First-principles data

formula  system  theory  remark  result
free-standing ZrO2 slab (parent phase: polar orthorhombic Pca21, orientation: (001), cation layers: 6)  polar c axis, F⁻ adsorption on the positive face and H⁺ adsorption on the negative face, 1 of each per 27 Å² surface cell  r2SCAN+rVV10  not checked against measurements  surface energy per unit area (mean of both faces, relative to the crystal and free HF at 0 K) 1.32 J m-2; E_form from bulk monoclinic P21/c and free molecular HF at 0 K 401.5 meV per cation; parent bulk phase energy with the monoclinic (P21/c) bulk set to zero 34.8 meV per cation
a free-standing (001) film of 6 cation layers cut from tetragonal (P42/nmc) HfO2  indexed on a 3.6 × 3.6 × 5.2 Å cell, 1×2 cell, bare  LDA on r2SCAN+rVV10 geometries  not checked against measurements; it may have no barrier to the lower form; only metastable  surface energy per unit area (mean of both faces) 1.75 J m-2; energy with respect to the bulk monoclinic (P21/c) phase 577.5 meV per cation; magnitude of the vacuum potential step across the slab 0.00 eV
freestanding Hf0.5Zr0.5O2 membrane with (110) faces and 16 cation layers, derived from the monoclinic P21/c polymorph  alternating Hf/Zr atomic layers, clean surfaces  r2SCAN on r2SCAN+rVV10 geometries  not checked against measurements  surface energy per unit area (mean of both faces) 1.58 J m-2; energy with respect to the bulk monoclinic (P21/c) phase 235.3 meV per cation; parent bulk phase energy with the monoclinic (P21/c) bulk set to zero 0.3 meV per cation; magnitude of the vacuum potential step across the slab 0.17 eV